Simulation summary

Crystal; Symmetry; Case; Method; Remark; Result
InGa2Te3; -; Ga_{Te} (q = 0) (site 6 of 6) in a sheet, 36-atom supercell; HSE03; doubtful; electron affinity 4.64 eV
(110) chalcopyrite CdSiSb2 surface; -; 6.7 Å thick film; r2SCAN; -; surface energy 0.51 J/m²
Ta2Ni5; Ibam; (010) surface, 10.9 Å film; HSE06; doubtful: it includes the strain energy of another functional's geometry; surface energy 2.44 J/m²
Sr2Ca3LaTe6; C2/m; neutral La-on-Sr antisite, 36-atom cell; r2SCAN; -; "mean outward shift of the defect site's first shell of neighbours -0.027 Å; largest shift of a host atom 0.079 Å"